Calculated properties

At the LDA+U level, CaMn3SiGe3O12 (R-3) (on the lattice of CaCu3SiGe3O12) shows a largest spin moment on one atom of 4.627 μB.
At the LDA level, trigonal Na₃CrI₆ (P-31c, trigonal) shows a largest spin moment on one atom of 2.861 μB.
According to r2SCAN, trigonal CeAg₃Sb₂ (P-3m1, trigonal) has a largest spin moment on one atom of 0.906 μB.
According to HSE06+D3(BJ), VS3 (P-1) has a largest spin moment on one atom of 1.176 μB.